First-principles data

Task: estimate the DFT-r2SCAN result for Li2MgGa2 (R-3m).
Answer: magnetic moment 0.0 μB per atom